DFT results

compound & symmetry & case & method & remark & surface energy γ [J m-2] & measured \\
\hline
beta-Co(111) surface & - & 15.9 Å thin film & PET-OMat-S (machine-learned potential) & - & 2.06 & Co (Fm-3m): mean surface energy = 2.282 J/m² (high temperature, near melting point) \\
tetragonal HfO2(100) surface & P42/nmc & 8.8 Å thin film & DFT (LDA) & - & 1.86 & - \\
La4Y2O9 & C2/m & (100) surface, 13.5 Å film & SevenNet-l3i5 (machine-learned potential) & - & 1.21 & - \\
orthorhombic In2AlSb2As(100) surface & Imm2 & 8.8 Å thin film & DFT-PBE & doubtful: it includes the strain energy of another functional's geometry & 0.38 & - \\
orthorhombic PtNiGe2(100) surface & Pmn21 & 7.2 Å thin film & vdW-DF-cx & doubtful: it includes the strain energy of another functional's geometry & 1.63 & - \\
C54 TiSi2 & Fddd & (010) surface, 10.3 Å film & DFT-PBE & - & 1.89 & - \\
monoclinic MgLa6In(010) surface & Cm & 5.6 Å thin film & PET-OMAD-S (machine-learned potential) & - & 0.71 & - \\
tetragonal HfZrO4(001) surface & P-421m & 19.3 Å thin film & DFT-PBEsol & - & 1.81 & - \\
trigonal WMoGe2(10-10) surface & P-3m1 & 10.9 Å thin film & MACE-MPA-0 (machine-learned potential) & - & 1.70 & - \\
Mg2Zn & P-62m & (10-10) surface, 18.5 Å film & PET-OMat-S (machine-learned potential) & - & 0.61 & - \\
hexagonal WN2(11-20) surface & P-6m2 & 4.3 Å thin film & DFT (LDA) & doubtful: it includes the strain energy of another functional's geometry & 3.94 & - \\
rhombohedral PtCu4(10-11) surface & R-3m & 4.5 Å thin film & DFT (r2SCAN) & doubtful: it includes the strain energy of another functional's geometry & 1.78 & - \\
tetragonal ScInN2(110) surface & P4/mmm & 6.8 Å thin film & PET-MAD-S 1.6 (machine-learned potential) & - & 1.14 & - \\
B20 RhGe(001) surface & - & 4.9 Å thin film & MACE-MPA-0 (machine-learned potential) & - & 1.04 & - \\
tetragonal Ag4WO4(001) surface & I4/mmm & 9.7 Å thin film & PET-OMat-S+D3(BJ) (machine-learned potential) & - & 0.61 & - \\
trigonal Sn2GeSeTe2(11-20) surface & P3m1 & 4.3 Å thin film & SCAN & doubtful: it includes the strain energy of another functional's geometry & 0.21 & - \\
face-centered cubic Ni(001) surface & - & 8.7 Å thin film & PW91 & doubtful: it includes the strain energy of another functional's geometry & 2.22 & Ni (Fm-3m): mean surface energy = 2.3 J/m² \\
Li4NH & I41/a & (001) surface, 12.3 Å film & PBE+D4 & - & 0.91 & - \\
monoclinic Sc4InN5(100) surface & C2/m & 13.8 Å thin film & r2SCAN+D3(BJ) & - & 3.83 & - \\
B2 MgAg & Pm-3m & (110) surface, 13.9 Å film & EAM (force field) & - & 0.53 & - \\
trigonal CdZn2Te3(11-20) surface & P3m1 & 6.7 Å thin film & DFT-PBEsol & doubtful: it includes the strain energy of another functional's geometry & 0.38 & - \\
wurtzite CdS & P63mc & (10-10) surface, 7.3 Å film & DFT (r2SCAN) & doubtful: it includes the strain energy of another functional's geometry & 0.40 & - \\
tetragonal Na2HgO2(110) surface & I4/mmm & 4.9 Å thin film & DFT-PBE & - & 0.22 & - \\
Pb5S3SeTe & R3m & (11-20) surface, 8.6 Å film & DFT (LDA) & doubtful: it includes the strain energy of another functional's geometry & 0.42 & - \\
trigonal Ti3CN2(10-10) surface & P-3m1 & 10.4 Å thin film & DFT-PBE & doubtful: it includes the strain energy of another functional's geometry & 3.03 & - \\
orthorhombic Ni2InSb(100) surface & Pmn21 & 7.6 Å thin film & PET-OMat-S (machine-learned potential) & - & 1.04 & - \\
monoclinic PdNiSi2(010) surface & P21/m & 10.2 Å thin film & DFT (LDA) & doubtful: it includes the strain energy of another functional's geometry & 1.90 & - \\
hexagonal La2O2S(11-20) surface & - & 10.2 Å thin film & optB86b-vdW & doubtful: it includes the strain energy of another functional's geometry & 1.13 & - \\
orthorhombic MgZn2O3(001) surface & Immm & 9.0 Å thin film & rigid-ion Morse (force field) & - & 1.98 & - \\
TaNbAsP & Imm2 & (010) surface, 5.1 Å film & vdW-DF-cx & doubtful: it includes the strain energy of another functional's geometry & 2.92 & - \\
orthorhombic BaS2(001) surface & Cmcm & 12.0 Å thin film & PET-OMat-S (machine-learned potential) & - & 0.29 & - \\
orthorhombic HfTiN2(010) surface & Pmmn & 8.7 Å thin film & r2SCAN+rVV10 & doubtful: it includes the strain energy of another functional's geometry & 1.95 & - \\